DFT results

Crystal; Space group; Method; Result
Cu2CdSe4; I41/a; HSEsol; calculated band gap 0.00 eV
Al2CdFeRh4; P4/mmm, #123; MACE-MPA-0 (machine-learned potential); atomic volume 14.4 Å³ per atom